{"compound": "YAgCuIn", "space_group": "F4̄3m, cubic", "system": "neutral antisite Cu on the Ag sublattice, 32-atom supercell, referenced to the pure elements", "method": "HSE06 hybrid DFT", "remark": "doubtful: it includes the strain energy of another functional's geometry", "ΔEf [eV]": -0.07}
{"compound": "IrRh₇", "space_group": "Fm3̄m, cubic", "system": "neutral Ir vacancy, supercell of 32 atoms, under rhodium-rich conditions", "method": "N12", "remark": "doubtful: it includes the strain energy of another functional's geometry", "ΔEf [eV]": 2.02}
{"compound": "EuFe2P2", "space_group": "I4/mmm", "system": "neutral Fe vacancy, 25-atom cell, from the pure elements", "method": "PET-OMat-S (machine-learned potential)", "ΔEf [eV]": 1.50}
{"compound": "WMo₃N₂", "space_group": "P4̄m2, tetragonal", "system": "neutral interstitial N, 24-atom supercell, referenced to the pure elements", "method": "PET-OMAD-S (machine-learned potential)", "ΔEf [eV]": -0.89}
{"compound": "Mg₂Pt₃Si", "space_group": "R3̄m, rhombohedral", "system": "neutral antisite Pt on the Mg sublattice, 24-atom supercell, referenced to the pure elements", "method": "rSCAN", "remark": "doubtful: it includes the strain energy of another functional's geometry", "ΔEf [eV]": 1.37}
{"compound": "Co2Ga3", "space_group": "P-3m1", "system": "neutral Ga-on-Co antisite, 30-atom cell, Ga-rich", "method": "r2SCAN meta-GGA", "ΔEf [eV]": -0.37}
{"compound": "Ti2Mo6CN3", "space_group": "C2", "system": "neutral N vacancy (next to 6 Mo), 36-atom cell, from the pure elements", "method": "r2SCAN meta-GGA", "ΔEf [eV]": 1.72}
{"compound": "Co₃Ni₃Si₄", "space_group": "Pmm2, orthorhombic", "system": "neutral Ni vacancy (next to 2 Co, 3 Ni and 6 Si), 30-atom supercell, referenced to the pure elements", "method": "DFT (PBEsol)", "ΔEf [eV]": 1.70}
{"compound": "MgPt₅Sn", "space_group": "P4/mmm, tetragonal", "system": "neutral antisite Pt on the Mg sublattice, 28-atom supercell, referenced to the pure elements", "method": "PET-OMAD-S (machine-learned potential)", "ΔEf [eV]": 2.45}
{"compound": "LaAu6", "space_group": "C2/c", "system": "neutral La-on-Au antisite (site 2 of 3), 28-atom cell, Au-rich", "method": "DFT-LDA", "remark": "doubtful: it includes the strain energy of another functional's geometry", "ΔEf [eV]": 1.43}
{"compound": "Hg₈STe₇", "space_group": "Fmm2, orthorhombic", "system": "neutral Hg vacancy (site 1 of 4), 32-atom supercell, referenced to the pure elements", "method": "HSE06 hybrid DFT", "remark": "doubtful: it includes the strain energy of another functional's geometry", "ΔEf [eV]": 1.91}
{"compound": "BaSrBiAt", "space_group": "R3m, rhombohedral", "system": "neutral Sr vacancy, 28-atom supercell, referenced to the pure elements", "method": "r2SCAN meta-GGA", "ΔEf [eV]": 3.77}